First-principles data

| formula | space group | theory | remark | CBM effective mass [m_e] |
|---|---|---|---|---|
| CaAl₂Ge₂O₈ | P3̄, no. 147 | DFT-r2SCAN | - | 0.44 |
| In₃Al₂P₄As | Imm2, no. 44 | HLE16 | - | 0.14 |
| MgHfIrAl | F4̄3m, no. 216 | rSCAN | - | 1.24 |
| BaSrZr2O6 | I-42m | DFT-PBEsol | - | 0.71 |
| Al₅N₃O₃ | Pmm2, no. 25 | DFT (LDA) | - | 0.52 |
| Sb2Ti4O11 | C2/m | DFT-r2SCAN | - | 1.45 |
| KIBr | C2/m, no. 12 | DFT-PBEsol | - | 0.70 |
| Rb₃NaCuI₅ | Imm2, no. 44 | DFT-PBEsol | - | 0.28 |
| Mg₂Pb₃S₅ | R3̄m, no. 166 | DFT-HSE06 | - | 0.35 |
| SrCaNCl | P3̄m1, no. 164 | DFT-HSE06 | - | 0.75 |
| Al3NbO7 | Cmcm | DFT-HSE06 | doubtful | 1.32 |
| LaCoPoO₆ | P312, no. 149 | WC | - | 1.22 |